Simulation summary

At the r2SCAN level, Au4Ga2Bi3 (space group C2/m) shows a plasma frequency ωp of 5.72 eV, a square root of the mean-square Fermi velocity of 8.41 ×10⁵ m/s, an electrical resistivity times electron MFP of 13.5 ×10⁻¹⁶ Ω m², a smallest intraband plasma frequency of 5.29 eV, a highest plasma frequency ωp in any direction of 6.38 eV and a ρ × λ (best axis) of 11.8 ×10⁻¹⁶ Ω m².

At the r2SCAN level, Y5Al2Sn (space group I4/mcm) shows a plasma frequency ωp of 1.75 eV, a square root of the mean-square Fermi velocity of 2.34 ×10⁵ m/s, an electrical resistivity times electron MFP of 39.9 ×10⁻¹⁶ Ω m², a smallest intraband plasma frequency of 1.51 eV, a highest plasma frequency ωp in any direction of 1.86 eV and a ρ × λ (best axis) of 35.6 ×10⁻¹⁶ Ω m².